## CsFeF3 (Imm2)
DFT (PBE) results
maximum local magnetic moment: 3.40 μB
saturation magnetization: 0.49 T
lowest energy among non-FM spin configurations, referenced to FM: 3 meV per magnetic atom
measured: CsFeF3 (6H, P63/mmc): saturation moment per atom 0.28 μB